Simulation summary

With MS2, we obtain for orthorhombic Hg3S2Se in Cmc21 a calculated bandgap of 0.00 eV.

With PET-MAD-S 1.6 (machine-learned potential), we obtain for zinc-blende GaSb in F-43m an atomic volume of 28.9 A^3/atom.

Calculations on TiNb5Al2C4 in P3m1 with r2SCAN+rVV10 yield an atomic volume of 13.3 A^3/atom.

Calculations on tetragonal ordered Ba0.5Sr0.5ClBr in P4mm with hybrid DFT (HSE06) yield a calculated bandgap of 5.36 eV.

With DFT (r2SCAN), we obtain for monoclinic ordered Ga0.5Al0.5BN2 in Cm a length of lattice vector a of 10.49 Å, a b-axis lattice constant of 2.842 Å, a cell parameter along the c axis of 5.007 Å, a calculated density of 4.355 g cm⁻³, a nearest-neighbor distance averaged over all atoms of 1.667 Å and a β (conventional cell) of 117.1 deg.

Calculations on Mg4HfAg in P4/mmm with DFT (PBEsol) (remark: doubtful) yield a basal-plane ρe-ph at 300 K of 12.29 μΩ-cm, a c-axis resistivity due to electron-phonon scattering at 300 K of 26.94 μΩ-cm, an electron-phonon coupling constant λ of 0.346 and an electron mean free path at 300 K of 8.642 nm.

With PET-MAD-S 1.6 (machine-learned potential), we obtain for tetragonal Hf4ZnGa in I422 an atomic volume of 19.4 A^3/atom.

With DFT (PBEsol), we obtain for monoclinic Ba2ZnO3 in C2/c a static dielectric constant of 19.9.

Experiment gives Hf2Pd (I4/mmm) a = 3.251, c = 11.061 Å (C11b). With DFT (r2SCAN), we obtain for tetragonal Hf2Pd in I4/mmm a calculated density of 13.31 g cm⁻³, a nearest-neighbor distance averaged over all atoms of 2.876 Å, a length of lattice vector a of 3.268 Å, a cell parameter along the c axis of 10.83 Å and a mean distance d_avg of the 9 nearest atoms from the Hf site of 2.997 Å.

With PET-OMAD-S (machine-learned potential), we obtain for orthorhombic W2IrPt in Cmmm an atomic volume of 14.9 A^3/atom.

With r2SCAN+rVV10, we obtain for tetragonal Sr2CuCoSi2 in P-4m2 a formation energy of -0.34 eV/atom.

Calculations on monoclinic AgSn in P2/m with OFR2 yield an electronic density of states near the Fermi level (within about 0.4 eV) of 0.343 states/eV per atom.